DFT results

Within r²SCAN, Mg4ZnSe5 (space group R3m) is found to have a volume of 25.6 Å³/atom. TiS3 (titanium sulfide) (space group Cmcm, no. 63) (biaxial ε∥ = -0.75%, (010) plane) was studied in r²SCAN+rVV10, where its calculated band gap equals 0.38 eV. In experiments on unstrained TiS3 (P21/m), the band gap is 1.3 eV. ordered Ga0.25Al0.75N (space group P-4m2, no. 115) (biaxially strained by -3.6% in the (001) plane, cell otherwise fixed) was studied in PBEsol, where its energy relative to the unstrained cell equals 41.31 meV/atom and its mean in-plane stress, positive in tension equals -18.37 GPa. Within PBEsol, Ni4BP (space group P4/mmm) is found to have a resistivity times mean free path, ρλ (in the basal plane) of 10.28 10⁻¹⁶ Ω m², a resistivity times mean free path, ρλ (along c) of 5.666 10⁻¹⁶ Ω m², a Poisson's ratio (Hill average) of 0.357, a longitudinal speed of sound in a polycrystal of 6.641 km/s, a transverse speed of sound in a polycrystal of 3.134 km/s and an elastic Debye temperature of 480.8 K. Within HSE06, the Ru-Rh-Al compound Ru3Rh2Al5 (space group P2/m, no. 10) is found to have a volume of 13.1 Å³/atom. Within SCAN, the Mg-Cu-Zn compound MgCu2Zn4 (space group I4/mmm, no. 139) is found to have a calculated band gap of 0.00 eV. BaSrAuP (space group F-43m) was studied in LDA, where its formation energy equals -0.91 eV/atom. Within SevenNet-0 (machine-learned potential), the Rh-Ni-Cu compound RhNiCu (space group P4mm, no. 99) is found to have a volume of 12.6 Å³/atom. PbSi3CGe3 (space group R3m, no. 160) was studied in GFN1-xTB (tight binding), where its density of states within about 0.2 eV of the Fermi level equals 0.083 states/eV per atom. Within r²SCANh, InScAl3Sb5 (indium scandium aluminum antimonide) (space group Imm2, no. 44) is found to have a calculated band gap of 1.44 eV. Within r²SCAN, the W-In-Al compound WInAl2 (space group I4/mmm, no. 139) is found to have a volume of 16.6 Å³/atom. FeZnSn2O6 (iron zinc tin oxide) (space group R3, no. 146) was studied in LDA, where its density of states within about 0.2 eV of the Fermi level equals 0.514 states/eV per atom, its spin polarisation near the Fermi level equals -95.14 % and its largest spin moment on one atom equals 3.811 μB. Within r²SCAN, Mg2AgAlTe4 (space group I-42m) is found to have a bulk modulus of 42 GPa. Fr2CdTe2 (francium cadmium telluride) (space group Ibam, no. 72) was studied in r²SCAN+D3(BJ)-ATM, where its mean electronic relative permittivity equals 4.484 and its long-wavelength refractive index (mean over directions) equals 2.118. Within HSE06, Pb4HgS5 (lead mercury sulfide) (space group I4, no. 79) is found to have a calculated smallest direct gap of 1.551 eV. the Ni-Bi compound Ni2Bi (space group Fd-3m, no. 227) was studied in r²SCAN, where its density of states within about 0.2 eV of the Fermi level equals 0.541 states/eV per atom, its spin polarisation near the Fermi level equals -24.78 % and its largest spin moment on one atom equals 0.447 μB.